Calculated properties

compound & symmetry & case & theory & median mean free path of heat-carrying phonons [nm] & median vg of heat-carrying phonons [km/s] & median lifetime of the phonons responsible for heat conduction [ps] \\
\hline
NiV2O6 & C2/m & at 300 K & r²SCAN+U & 11 & 3.4 & 3.0 \\
Cu(O2)F & C2221 & at 600 K & r²SCAN+rVV10 & 8.8 & 3.2 & 2.5 \\